Calculated properties

| Formula | Symmetry | Functional | Remark | Enthalpy of formation [eV per atom] |
|---|---|---|---|---|
| NbAs₂ | Pa3̄, cubic | MACE-MPA-0 (machine-learned potential) | - | 0.0 |
| FeCoPtNi | P2/m, monoclinic | r²SCAN | doubtful: it includes the strain energy of another functional's geometry | -0.1 |